Computed values

## GeSi<sub>3</sub>C<sub>3</sub>Sn (No. 38), substitutional nitrogen impurity at the carbon site (N<sub>C</sub>) (4-fold site), on 1 of 12 sublattice sites
r²SCAN+D3(BJ)-ATM results
DOS within ~0.4 eV of E<sub>F</sub>: 0.062 states/eV per atom

## MnAu5Cu2 (Pbam), neutral Cu vacancy, 32-atom cell
DFT (r2SCAN) results
DOS within ~0.4 eV of E<sub>F</sub>: 0.300 states/eV per atom
degree of spin polarisation around E<sub>F</sub>: -11.74 %
net μ<sub>spin</sub> per cell: 17.93 Bohr magnetons
largest on-site spin moment: 4.322 Bohr magnetons

## Al2Mo3W2 (R-3m)
DFT (PBEsol) results
DOS within ~0.4 eV of E<sub>F</sub>: 0.817 states/eV per atom
formation energy referenced to the R-3m phases of Al<sub>2</sub>W<sub>5</sub> and Al<sub>2</sub>Mo<sub>5</sub>: -38.79 meV per atom

## Sn<sub>4</sub>Sb<sub>3</sub>Te (No. 65), substitutional iodine impurity at the tellurium site (I<sub>Te</sub>), on 1 of 4 sublattice sites
hybrid DFT (HSE06) results
DOS within ~0.4 eV of E<sub>F</sub>: 0.409 states/eV per atom

## LaCoNi (P-6m2), neutral N interstitial, 24-atom cell
DFT-LDA results
remark: doubtful: the average over energy may be far from the value at the Fermi level itself, and can even change the other way
DOS within ~0.4 eV of E<sub>F</sub>: 1.118 states/eV per atom

## CaMgSn<sub>6</sub> (No. 123)
HSEsol results
DOS within ~0.4 eV of E<sub>F</sub>: 0.397 states/eV per atom

## HfTi<sub>2</sub>NbN<sub>4</sub> (No. 99), neutral titanium antisite on the niobium site (Ti<sub>Nb</sub>), 32 atoms per supercell
rev-vdW-DF2 results
DOS within ~0.4 eV of E<sub>F</sub>: 0.422 states/eV per atom

## Ba<sub>2</sub>AgAuAs<sub>2</sub> (No. 187), neutral barium monovacancy (V<sub>Ba</sub>), 24 atoms per supercell
DFT-LDA results
DOS within ~0.4 eV of E<sub>F</sub>: 0.420 states/eV per atom

## CrB-type TaB, substitutional zirconium impurity at the tantalum site (Zr<sub>Ta</sub>), on 1 of 14 sublattice sites
DFT (r2SCAN) results
DOS within ~0.4 eV of E<sub>F</sub>: 0.183 states/eV per atom

## Ga<sub>2</sub>Al<sub>6</sub>N<sub>7</sub>P (No. 156), substitutional lead impurity at the aluminum site (Pb<sub>Al</sub>) (site 6 of 6), on 1 of 18 sublattice sites
hybrid DFT (HSE06) results
DOS within ~0.4 eV of E<sub>F</sub>: 0.052 states/eV per atom

## Zr6FeSn2 (P-62m)
hybrid DFT (HSE06) results
DOS within ~0.4 eV of E<sub>F</sub>: 0.704 states/eV per atom

## SrCa<sub>3</sub>Pt (No. 221), substitutional silver impurity at the platinum site (Ag<sub>Pt</sub>), x_Ag = 12.5%
v2-sregTM results
DOS within ~0.4 eV of E<sub>F</sub>: 0.719 states/eV per atom

## La<sub>6</sub>In<sub>2</sub>Au<sub>10</sub>Ag<sub>3</sub>Ga<sub>9</sub> (No. 5), middle one of the dopant pairs
DFT (PBEsol) results
DOS within ~0.4 eV of E<sub>F</sub>: 0.546 states/eV per atom

## LaRu<sub>2</sub>Ga<sub>2</sub> (No. 139), substitutional palladium impurity at the ruthenium site (Pd<sub>Ru</sub>), on 1 of 10 sublattice sites
BEEF-vdW results
DOS within ~0.4 eV of E<sub>F</sub>: 0.671 states/eV per atom

## Sc<sub>2</sub>ZrPd<sub>3</sub> (No. 123)
N12 results
DOS within ~0.4 eV of E<sub>F</sub>: 0.905 states/eV per atom

## Au<sub>12</sub>AgZn<sub>3</sub> (No. 123), neutral gold monovacancy (V<sub>Au</sub>) (site 4 of 5), 32 atoms per supercell
HSE12s results
DOS within ~0.4 eV of E<sub>F</sub>: 0.232 states/eV per atom

## SrAuP (No. 187)
r²SCAN+SOC results
DOS within ~0.4 eV of E<sub>F</sub>: 0.161 states/eV per atom

## Ba2AuTe2F2 (P-4m2), neutral Ba monovacancy (V_Ba), 28-atom cell
mBEEF results
DOS within ~0.4 eV of E<sub>F</sub>: 0.475 states/eV per atom

## In<sub>3</sub>N<sub>2</sub>P (No. 156), neutral indium monovacancy (V<sub>In</sub>) (site 6 of 6), 36 atoms per supercell
hybrid DFT (HSE06) results
DOS within ~0.4 eV of E<sub>F</sub>: 0.274 states/eV per atom

## Ir2AuTe4 (Fd-3m), neutral Te vacancy, 56-atom cell
DFT (PBEsol) results
DOS within ~0.4 eV of E<sub>F</sub>: 0.370 states/eV per atom

## WAs<sub>2</sub> (No. 12), substitutional rhenium impurity at the tungsten site (Re<sub>W</sub>), on 1 of 12 sublattice sites
r²SCAN+SOC results
DOS within ~0.4 eV of E<sub>F</sub>: 0.360 states/eV per atom

## Ba<sub>4</sub>SrGaAl<sub>5</sub> (No. 187), substitutional indium impurity at the gallium site (In<sub>Ga</sub>), on 1 of 4 sublattice sites
vdW-DF-cx results
DOS within ~0.4 eV of E<sub>F</sub>: 0.641 states/eV per atom

## BaCuZnAl (No. 160), substitutional silicon impurity at the aluminum site (Si<sub>Al</sub>), on 1 of 8 sublattice sites
r²SCAN+SOC results
DOS within ~0.4 eV of E<sub>F</sub>: 0.523 states/eV per atom

## BaRu<sub>2</sub>AsP (No. 107)
r²SCAN+rVV10 results
DOS within ~0.4 eV of E<sub>F</sub>: 0.347 states/eV per atom